Computed values

Task: estimate the DFT (PBE) result for PbSn [R-3m] (+1.5% biaxial strain in the (10-10) plane).
Answer: density of states within about 0.2 eV of the Fermi level 0.551 states/eV per atom, mean Fermi velocity 12.50 10⁵ m/s and mean in-plane stress, positive in tension 0.168 GPa

Q: What does DFT (PBE) give for InGaAsBi [Pmm2] (on the lattice of InGaAsSb) (remark: doubtful)?
A: The density of states within about 0.2 eV of the Fermi level is 0.069 states/eV per atom.

Q: What does DFT (PBE) give for ZrTi2PtSi4 [Pm] (-1.5% uniaxial strain along [010])?
A: The density of states within about 0.2 eV of the Fermi level is 0.454 states/eV per atom, the energy relative to the unstrained cell is 1.286 meV/atom and the uniaxial stress, positive in tension is -1.678 GPa.

Task: estimate the rSCAN result for zirconium diantimonide [Fddd].
Answer: density of states within about 0.2 eV of the Fermi level 0.621 states/eV per atom

Task: estimate the WC result for ThCr2Si2-type LaPd2As2.
Answer: density of states within about 0.2 eV of the Fermi level 0.343 states/eV per atom

Task: estimate the DFT-LDA result for WAl [P4/mmm].
Answer: density of states within about 0.2 eV of the Fermi level 0.535 states/eV per atom and mean Fermi velocity 7.812 10⁵ m/s

Q: What does DFT (PBE) give for NbZr2O6 [I4/mmm] (+3.6% biaxial strain in the (110) plane)?
A: The density of states within about 0.2 eV of the Fermi level is 0.593 states/eV per atom, the energy relative to the unstrained cell is 45.15 meV/atom and the mean in-plane stress, positive in tension is 17.78 GPa.

Q: What does TPSS give for TaSiC2 [P6_3mc]?
A: The density of states within about 0.2 eV of the Fermi level is 0.356 states/eV per atom.

Q: What does DFT-LDA give for Ti4Mo2CN [P-3m1]?
A: The density of states within about 0.2 eV of the Fermi level is 0.922 states/eV per atom.

Q: What does DFT (PBE) give for BaSrSi4 [P2/m] (+1.5% biaxial strain in the (010) plane)?
A: The density of states within about 0.2 eV of the Fermi level is 0.258 states/eV per atom.

Task: estimate the r²SCAN+rVV10 result for Sn2SSe3 [P3m1].
Answer: density of states within about 0.2 eV of the Fermi level 0.331 states/eV per atom

Task: estimate the DFT (PBEsol) result for HfGeSi [F222].
Answer: density of states within about 0.2 eV of the Fermi level 0.315 states/eV per atom

Task: estimate the DFT (PBE) result for HfTi3Si3Ge [Pm].
Answer: density of states within about 0.2 eV of the Fermi level 0.306 states/eV per atom

Q: What does DFT (PBE) give for W2CO [P-6m2] (at 15 GPa)?
A: The density of states within about 0.2 eV of the Fermi level is 0.479 states/eV per atom and the mean Fermi velocity is 5.713 10⁵ m/s.

Q: What does DFT (PBEsol) give for FeCoSi4 [R-3m] (at 5 GPa)?
A: The density of states within about 0.2 eV of the Fermi level is 0.568 states/eV per atom.

Q: What does r2SCAN meta-GGA give for TiTa4Ru5 [P4/mmm]?
A: The density of states within about 0.2 eV of the Fermi level is 0.823 states/eV per atom.

Task: estimate the PBEsol+D3(BJ) result for GaSbPAs [R3m] (on the lattice of GaAlPAs).
Answer: density of states within about 0.2 eV of the Fermi level 0.495 states/eV per atom and mean Fermi velocity 7.609 10⁵ m/s

Task: estimate the PBE+D3(BJ) result for gallium telluride [P6_3/mmc] (on the lattice of GaSe).
Answer: density of states within about 0.2 eV of the Fermi level 0.056 states/eV per atom

Task: estimate the DFT (PBEsol) result for NiCuIn [P3m1].
Answer: density of states within about 0.2 eV of the Fermi level 0.456 states/eV per atom

Q: What does WC give for Sn2Zn2S3Se [P3m1] (on the lattice of Hg2Zn2S3Se)?
A: The density of states within about 0.2 eV of the Fermi level is 0.105 states/eV per atom.

Q: What does DFT (PBE) give for NiMg [Pm-3m]?
A: The density of states within about 0.2 eV of the Fermi level is 0.623 states/eV per atom.

Task: estimate the r2SCAN meta-GGA result for Mn5FeSn2 [Amm2].
Answer: density of states within about 0.2 eV of the Fermi level 0.822 states/eV per atom, spin polarisation near the Fermi level -37.13 % and largest spin moment on one atom 3.083 μB

Task: estimate the vdW-DF-cx result for CaAu2Si2 [I4/mmm].
Answer: density of states within about 0.2 eV of the Fermi level 0.280 states/eV per atom

Task: estimate the vdW-DF result for layered perovskite Sr2MoO4 [I4/mmm] (+3% biaxial strain in the (001) plane, other dimensions held).
Answer: density of states within about 0.2 eV of the Fermi level 0.494 states/eV per atom